| compound | space group | theory | result |
|---|---|---|---|
| Ba3 In2 Mg1 | P4/mmm, No. 123 | DFT-r2SCAN | Ba 5d projected DOS at the Fermi level (states/eV per Ba atom) 0.71; In 5s projected DOS at the Fermi level (states/eV per In atom) 0.045; In 5p projected DOS at the Fermi level (states/eV per In atom) 0.93 |
| Bi3 Sb2 Sc6 Te1 | C2/m, No. 12 | r2SCAN+rVV10 | Te 5p projected DOS at the Fermi level (states/eV per Te atom) 0.051 |
| Ge1 N2 Sb1 Ti4 | P$\bar{6}$m2, No. 187 | DFT-r2SCAN | Ti 3d projected DOS at the Fermi level (states/eV per Ti atom) 1.31; Ge 4s projected DOS at the Fermi level (states/eV per Ge atom) 0.023; Ge 4p projected DOS at the Fermi level (states/eV per Ge atom) 0.29; Sb 5s projected DOS at the Fermi level (states/eV per Sb atom) 0.020; Sb 5p projected DOS at the Fermi level (states/eV per Sb atom) 0.54; N 2p projected DOS at the Fermi level (states/eV per N atom) 0.072 |
| Co4 Cu1 Nb1 | F$\bar{4}$3m, No. 216 | DFT-r2SCAN | Nb 4d projected DOS at the Fermi level (states/eV per Nb atom) 0.68; Co 3d projected DOS at the Fermi level (states/eV per Co atom) 1.25; Cu 3d projected DOS at the Fermi level (states/eV per Cu atom) 0.14 |
| B1 Pt3 | P6$_3$22, No. 182 | DFT-r2SCAN | Pt 5d projected DOS at the Fermi level (states/eV per Pt atom) 0.30; B 2p projected DOS at the Fermi level (states/eV per B atom) 0.14 |
| Ti2TaGe2 | P4/mbm | DFT-r2SCAN | Ti 3d projected DOS at the Fermi level (states/eV per Ti atom) 0.67; Ta 5d projected DOS at the Fermi level (states/eV per Ta atom) 0.55; Ge 4s projected DOS at the Fermi level (states/eV per Ge atom) 0.005; Ge 4p projected DOS at the Fermi level (states/eV per Ge atom) 0.093 |
| Co1 Pt2 | I4/mmm, No. 139 | DFT-r2SCAN | Co 3d projected DOS at the Fermi level (states/eV per Co atom) 0.91; Pt 5d projected DOS at the Fermi level (states/eV per Pt atom) 0.37 |
| Sc4Zn | I4/mmm | DFT-r2SCAN | Sc 3d projected DOS at the Fermi level (states/eV per Sc atom) 0.83; Zn 3d projected DOS at the Fermi level (states/eV per Zn atom) 0.014 |